ZrO2 [Pca21], interstitial Co by HSE => r_min(Co–O), charge state q = -2 1.98 Å
rhombohedral LaAlO3 [R-3c], interstitial Co by r²SCAN => r_min(Co–O), charge state q = +3 1.79 Å, r_min(Co–O), charge state q = +2 1.81 Å, r_min(Co–O), charge state q = +1 1.90 Å, r_min(Co–O), charge state q = 0 2.02 Å